When an O vacancy in layered alpha-lithium aluminate is calculated with the study of a defect in HSE06 (on r²SCAN's structures), the HSE06 donor charge transition level below the conduction band minimum is 4.35 eV, the HSE06 acceptor ionisation energy of the defect, measured from the top of the valence band is 8.07 eV and the deepest defect energy level above the VBM or below the CBM, whichever is closer (DFT-HSE06) is 4.07 eV. We ran r2SCAN on lithium thioindate in I4₁/amd, tetragonal and found that its incompressibility is 53 GPa.